Calculated properties

tetragonal Ba₃In₂O₅F₂ in No. 139 by r2SCAN → m*_e along the lightest axis 0.28 m₀, maximum directional electron effective mass 1.03 m₀, CB to CB+1 separation ΔE at the CBM k-point 1.26 eV, smallest splitting between the lowest and next conduction bands near the conduction band minimum 1.16 eV, splitting between the spin-up and spin-down conduction band minima 0.00 eV, smallest principal effective mass of holes 0.55 m₀
orthorhombic NaSn₂P₃ in No. 36 by r2SCAN → ρ 3.61 g/cm³, atomisation energy per atom 3.10 eV atom⁻¹
orthorhombic NiSnS in No. 29 by r2SCAN+rVV10 → formation energy from the elements -0.5 eV atom⁻¹
orthorhombic Ba₂PtAu in No. 38 by r2SCAN → formation energy from the elements -0.8 eV atom⁻¹